compound & system & method & remark & result \\
\hline
bare monoclinic ZrO2(-111) & O atom (in C3H5O2; bonded to C, and to Zr of the surface; one of 2 alike) of reacted EtCOOH (split into C3H5O2 (on Zr) and H (on O)), coverage 0.75 per nm² & r2SCAN ΔSCF on r2SCAN+rVV10 geometries & not checked against measurements; other products may be lower & ΔBE O 1s vs. gaseous propionic acid reference (O bonded to C) -1.14 eV; initial-state part of the O 1s shift (relative to O bonded to C in gaseous EtCOOH) 0.73 eV; final-state (screening) part of the O 1s shift (relative to O bonded to C in gaseous EtCOOH) -1.87 eV \\
clean Rh(111) surface & O atom (in Cl3MoO; bonded to Mo) of the adsorbed product of the step MoOCl4 → MoOCl3* + Cl*, 1.01 nm⁻² coverage & RPBE ΔSCF on r2SCAN+rVV10 geometries & not checked against measurements; the product may have lower forms & BE(O 1s) + Φ(adsorbate-free surface) − BE(O 1s, O bonded to Mo in MoOCl4 gas) -4.10 eV \\
Al2O3 on As-terminated In0.5Ga0.5As(001) & O atom (bonded to 3 Al at 1.82 to 1.90 Å; 2.4 Å from the defect's centre; 3.5 Å into the amorphous Al2O3 from the interface) at an O vacancy (charge 0; 2.8 Å into the amorphous Al2O3 from the interface) in a stack & r2SCAN ΔSCF on HSE06 geometries & atoms' shifts narrowly missed their lab check; one small model of the interface; the alloy is an ordered stand-in & O 1s core-level shift relative to the same atom in the defect-free structure -0.09 eV \\
amorphous In-Ga oxide (In:Ga = 1:5) & O atom (neighbours Ga at 1.86 Å (which has 4 O), Ga at 1.92 Å (5 O), In at 2.12 Å (5 O); 3.59 Å from the defect) at an O vacancy (charge 0; the missing O was bonded to 1 In and 2 Ga; nearest metals Ga at 1.5 Å, In at 1.8 Å, Ga at 2.3 Å, Ga at 3.2 Å and Ga at 3.4 Å) & LAK ΔSCF on r2SCAN geometries & not checked against measurements; a learned potential made the glass & core-electron binding energy shift ΔCEBE of O 1s from the O mean in the defect-free film -0.15 eV \\
hydroxylated m-HfO2(-111) with terminal and bridging OH coverages of 2.3 and 2.3 nm⁻² & O atom (in C8H18HfO2; bonded to C and Hf, and to Hf of the surface) of the adsorbed product of the step O-H* + O-Hf(OtBu)3* → (O)2Hf(OtBu)2* + tBuOH (earlier: Hf(OtBu)4 binds at O-H and loses OtBu as tBuOH), 0.76 nm⁻² coverage & PBEsol ΔSCF on r2SCAN+rVV10 geometries & not checked against measurements; the product may have lower forms & core-level O 1s binding-energy shift (relative to O bonded to C and Hf in gaseous Hf(OtBu)4) -0.30 eV \\
a-InGaZnO4 (cooling rate 3 K/ps) & O atom (neighbours Ga at 2.11 Å (which has 5 O), In at 2.16 Å (5 O), In at 2.18 Å (5 O), In at 2.20 Å (6 O); 3.09 Å from the defect) at an O vacancy (charge +2; the missing O was bonded to 1 Ga and 2 Zn; nearest metals Zn at 2.1 Å, Ga at 2.1 Å, Zn at 2.9 Å, In at 2.9 Å and Ga at 3.1 Å) & LAK ΔSCF on r2SCAN geometries & not checked against measurements; a learned potential made the glass; includes a lasting rearrangement of the glass; without the cell's charged background, about 0.2 eV higher per unit of positive charge & core-electron binding energy shift ΔCEBE of O 1s from the O mean in the defect-free film -0.43 eV \\
nitrided SiO2 on 4H-SiC(11-20) & O atom (bonded to 2 Si at 1.64 Å with an angle of 122°; 6.2 Å from the defect's centre; 3.8 Å into the amorphous SiO2 from the interface) at interstitial H (charge +1; 0.1 Å into the amorphous SiO2 from the interface) in a stack & PBEsol ΔSCF on HSE06 geometries & atoms' shifts narrowly missed their lab check; one small model of the interface & ΔBE(O 1s) vs. the interior mean of defect-free amorphous SiO2 0.45 eV; initial-state O 1s CLS vs. the mean line of the defect-free a-SiO2 interior 0.47 eV; O 1s CLS, screening part (ref. mean line inside defect-free a-SiO2) -0.02 eV \\
SiO2 over Si3N4 & O atom (bonded to 2 Si at 1.60 to 1.61 Å with an angle of 130°; 5.0 Å from the defect's centre; 1.5 Å into the amorphous SiO2 from the interface) at an O vacancy (charge 0; 5.1 Å into the amorphous SiO2 from the interface) in a stack & PBEsol ΔSCF on HSE06 geometries & atoms' shifts narrowly missed their lab check; one small model of the interface & O 1s core-level shift relative to the same atom in the defect-free structure -0.06 eV; O 1s core-level shift in the initial-state approximation, with respect to the same atom in the absence of the defect -0.03 eV; O 1s chemical shift due to final-state effects, relative to the same atom in the defect-free system -0.03 eV \\
nitrided GeO2 on (001) germanium & O atom (bonded to 1 P at 1.64 Å and 1 Ge at 1.75 Å with an angle of 120°; bonded to the added P; 5.2 Å into the amorphous GeO2 from the interface) at a Ge dangling bond (backed by three O) with P in place of the Ge (charge 0; 5.1 Å into the amorphous GeO2 from the interface) in a stack & r2SCAN ΔSCF on HSE06 geometries & atoms' shifts narrowly missed their lab check; one small model of the interface & ΔBE(O 1s) vs. the interior mean of defect-free amorphous GeO2 0.07 eV \\
In-Ga-Zn oxide (amorphous, 1:1:4 metal atomic ratio) & O atom (neighbours Zn at 1.95 Å (which has 4 O), Zn at 2.04 Å (3 O), Zn at 2.05 Å (4 O), In at 2.14 Å (5 O); 2.53 Å from the defect) at an O vacancy holding one H (charge +1; as H on metal; the missing O was bonded to 1 In and 3 Zn; nearest metals Zn at 1.8 Å, Zn at 1.8 Å, Zn at 2.0 Å, In at 2.4 Å and Ga at 3.6 Å) & HSE06 ΔSCF on r2SCAN geometries & not checked against measurements; a learned potential made the glass; without the cell's charged background, about 0.2 eV higher per unit of positive charge & core-electron binding energy shift ΔCEBE of O 1s from the O mean in the defect-free film 0.32 eV \\
non-crystalline In-Ga oxide of metal composition In:Ga = 1:2 & O atom (neighbours Ga at 1.88 Å (which has 5 O), Ga at 2.08 Å (5 O), In at 2.17 Å (5 O), In at 2.34 Å (5 O); 1.56 Å from the defect) at an O vacancy (charge +2; the missing O was bonded to 2 In and 1 Ga; nearest metals Ga at 2.0 Å, In at 2.1 Å, In at 2.5 Å, In at 3.0 Å and In at 3.2 Å) & r2SCAN ΔSCF & not checked against measurements; a learned potential made the glass; without the cell's charged background, about 0.2 eV higher per unit of positive charge & core-electron binding energy shift ΔCEBE of O 1s from the O mean in the defect-free film 0.52 eV \\
a-Al2O3/a-InGaZnO4 stack & O atom (bonded to 1 Zn at 1.94 Å, 1 Ga at 1.99 Å and 1 In at 2.10 Å; 2.8 Å from the defect's centre; 6.6 Å into the amorphous InGaZnO4 from the other interface) at an O vacancy with added 2 H (charge +4; 6.3 Å into the amorphous InGaZnO4 from the interface) in a stack & HSE06 ΔSCF & atoms' shifts narrowly missed their lab check; one small model of the interface; includes a wider rearrangement of the stack; an unsure alignment; the passivant doesn't stay bonded at the defect & ΔBE(O 1s) vs. the interior mean of defect-free amorphous InGaZnO4 0.82 eV \\